Calculated properties

When substitutional gallium on the platinum site in FePtNi (P3m1, trigonal) (25% Ga substitution) is calculated with LDA, the near-Fermi-level density of states (DOS, window half-width ≈ 0.4 eV) is 0.991 states/eV per atom, the electron spin polarization in an energy window around E$_{F}$ is -39.79 %, the total spin moment m$_{s}$ of the cell is 13.66 Bohr magnetons and the highest spin moment of any atom is 2.634 Bohr magnetons.